Computed values

DFT-r2SCAN run on Bi2SbZr3 in #63 finished: formation energy from the elements = -0.61 eV/atom
DFT-PBEsol run on ordered CdS0.25Se0.75 in #25 finished: harmonic mean of the directional hole effective masses = 0.182 m₀, Hill shear modulus = 15.96 GPa, E_VRH = 43.59 GPa, Poisson's ratio from the Hill-averaged bulk and shear moduli = 0.366, v_L (polycrystal) = 3.711 km/s
LDA+SOC run on Al2Co5Ti3 in #123, +1.2% (001) biaxial strain (remark: doubtful) finished: magnetization M = 0.00 μB/atom
DFT-PBEsol run on Au9Fe7 in #139, at the lattice parameters of Fe7Pd9 (remark: doubtful) finished: magnetization M = 0.49 μB/atom